DFT results

* TiAg2MgSe4(100) surface in I-4, No. 82, film thickness 11.8 Å: HISS computed energy gap 2.51 eV